DFT results

BaPt3Ga2 (P6/mmm)
functional: DFT-r2SCAN
Pt–Ga nearest-neighbor distance: 2.59 Å
Ba–Ga nearest-neighbor distance: 3.34 Å

Co<sub>2</sub>FeLa (R-3m)
functional: DFT-r2SCAN
Fe–Co nearest-neighbor distance: 2.39 Å
La–Co nearest-neighbor distance: 2.81 Å

Ga<sub>3</sub>CoLi<sub>3</sub>O<sub>8</sub> (R-3m)
functional: r²SCAN+U
Co–O nearest-neighbor distance: 1.89 Å
Ga–O nearest-neighbor distance: 1.98 Å
Li–O nearest-neighbor distance: 2.13 Å

Pd<sub>4</sub>ScSr<sub>2</sub>Ge<sub>3</sub> (P-4m2)
functional: DFT-r2SCAN
Pd–Ge nearest-neighbor distance: 2.52 Å
Sc–Pd nearest-neighbor distance: 2.68 Å
Sr–Ge nearest-neighbor distance: 3.30 Å

YGa2Ge (P4/mmm)
functional: DFT-r2SCAN
d<sub>NN</sub>(Ga–Ga): 2.97 Å
Y–Ge nearest-neighbor distance: 2.97 Å

TlRb<sub>3</sub>Te<sub>2</sub>O<sub>8</sub> (P-3m1)
functional: DFT-r2SCAN
Te–O nearest-neighbor distance: 1.81 Å
Rb–O nearest-neighbor distance: 2.65 Å
Tl–O nearest-neighbor distance: 2.69 Å

MgAgK<sub>3</sub>Cl<sub>6</sub> (R-3m)
functional: r²SCAN+rVV10
Mg–Cl nearest-neighbor distance: 2.52 Å
Ag–Cl nearest-neighbor distance: 2.76 Å
K–Cl nearest-neighbor distance: 3.06 Å

Ni<sub>2</sub>LuB<sub>2</sub> (C2/c)
functional: DFT-r2SCAN
d<sub>NN</sub>(B–B): 1.74 Å
Ni–B nearest-neighbor distance: 1.99 Å
Lu–B nearest-neighbor distance: 2.65 Å

La<sub>15</sub>Ge<sub>9</sub>O (P6<sub>3</sub>mc)
functional: DFT-r2SCAN
La–O nearest-neighbor distance: 2.61 Å
La–Ge nearest-neighbor distance: 3.12 Å

MoW<sub>11</sub>O<sub>36</sub> (Pmmm)
functional: DFT-r2SCAN
Mo–O nearest-neighbor distance: 1.90 Å
W–O nearest-neighbor distance: 1.90 Å

ZnAgCa (Pnma)
functional: DFT-r2SCAN
Ag–Zn nearest-neighbor distance: 2.66 Å
Ca–Ag nearest-neighbor distance: 3.15 Å

Sc2IrAg (Fm-3m)
functional: DFT-r2SCAN
Sc–Ag nearest-neighbor distance: 2.86 Å
Sc–Ir nearest-neighbor distance: 2.86 Å

ScIrAs (P-62m)
functional: DFT-r2SCAN
Ir–As nearest-neighbor distance: 2.50 Å
Sc–As nearest-neighbor distance: 2.75 Å

IrRhCo<sub>4</sub> (Immm)
functional: DFT-r2SCAN
d<sub>NN</sub>(Co–Co): 2.33 Å
Rh–Ir nearest-neighbor distance: 2.57 Å

Cs4Np3O10 (I4/mmm)
functional: DFT-r2SCAN
Np–O nearest-neighbor distance: 1.90 Å
Cs–O nearest-neighbor distance: 3.10 Å

La6AuN (R-3)
functional: DFT-r2SCAN
La–N nearest-neighbor distance: 2.56 Å
La–Au nearest-neighbor distance: 3.04 Å

Ni<sub>5</sub>Sc (Cmmm)
functional: DFT-r2SCAN
d<sub>NN</sub>(Ni–Ni): 2.42 Å
Sc–Ni nearest-neighbor distance: 2.56 Å

Cr2Ni3B6 (Amm2)
functional: DFT-r2SCAN
d<sub>NN</sub>(B–B): 1.73 Å
Ni–B nearest-neighbor distance: 2.08 Å
Cr–B nearest-neighbor distance: 2.09 Å

C<sub>28</sub>H<sub>16</sub>Cu<sub>2</sub>FeN<sub>12</sub> (P-1)
functional: r²SCAN+rVV10
C–H nearest-neighbor distance: 1.08 Å
C–N nearest-neighbor distance: 1.16 Å
d<sub>NN</sub>(C–C): 1.38 Å
Cu–C nearest-neighbor distance: 1.88 Å
Fe–N nearest-neighbor distance: 1.89 Å

Nd2Ni5B4 (C2/m)
functional: DFT-r2SCAN
d<sub>NN</sub>(B–B): 1.68 Å
Ni–B nearest-neighbor distance: 2.02 Å
Nd–B nearest-neighbor distance: 2.86 Å

ZnPd<sub>5</sub>Si (P4/mmm)
functional: DFT-r2SCAN
Pd–Si nearest-neighbor distance: 2.43 Å
d<sub>NN</sub>(Pd–Pd): 2.76 Å
Pd–Zn nearest-neighbor distance: 2.76 Å

LiAcI4 (C2/m)
functional: r²SCAN+rVV10
Li–I nearest-neighbor distance: 3.08 Å
Ac–I nearest-neighbor distance: 3.21 Å

Fe<sub>2</sub>MgF<sub>6</sub> (Pnnm)
functional: r²SCAN+U
Mg–F nearest-neighbor distance: 1.97 Å
Fe–F nearest-neighbor distance: 2.02 Å

dicalcium silicate (P2<sub>1</sub>/m)
functional: DFT-r2SCAN
Si–O nearest-neighbor distance: 1.63 Å
Ca–O nearest-neighbor distance: 2.30 Å